formula; symmetry; system; method; remark; result
TiNbMoZn; P4mm; -3% uniaxial strain along [001], other dimensions held; WC; -; theoretical VBM–CBM gap 0.00 eV
V3CrMo; Cmcm; -; vdW-DF-cx; doubtful: it includes the strain energy of another functional's geometry; enthalpy of mixing ΔH_mix from the I4/mmm end members V3Cr2 and V3Mo2 21.34 meV/atom
CoSb2; I4/mcm; -; MACE-MPA-0 (machine-learned potential); -; lowest optical-branch frequency at the BZ center (negative for an imaginary mode) 62.29 cm⁻¹
Sc3RuAg2; P4/mmm; +2% uniaxial strain along [001]; vdW-DF3-opt2; -; "D(E) averaged from about 0.2 eV below to about 0.2 eV above EF 0.742 states/eV per atom; energy difference ΔE with respect to the unstrained lattice 1.905 meV/atom; uniaxial tensile stress (negative in compression) 1.350 GPa"
α-NaAlO2; R-3m; -; DFT-HSE06; -; theoretical VBM–CBM gap 6.91 eV
YPd2Al; P6_3/mmc; -; DFT-r2SCAN; -; bulk resistivity at room temperature 16.5 μΩ-cm
Hf3ZrRh2; P4/mmm; -; vdW-DF2; -; formation energy from the elements -0.60 eV per atom
Sc2N; P6_3mc; -; DFT-PBEsol; -; "elastic modulus C33 193.0 GPa; elastic modulus C44 28.06 GPa; ν (Hill average) 0.276; longitudinal wave velocity of the polycrystalline aggregate 6.968 km/s; S-wave velocity of the polycrystalline material 3.876 km/s; elastic-constant Debye temperature TD 513.7 K"
BiGaO3; Cm; -; revPBE0; -; average volume per atom 13.5 Å^3/atom
Nb4Se7S; R3m; -; r²SCAN+D3(BJ); -; average volume per atom 21.8 Å^3/atom
Co2HfSi2; I4/mmm; -; MACE-MPA-0 (machine-learned potential); without LO-TO splitting; maximum zone-center phonon frequency (no LO-TO splitting) 484 cm⁻¹
YScIn2N4; Pmm2; -; DFT-r2SCAN; -; formation energy from the elements -1.01 eV per atom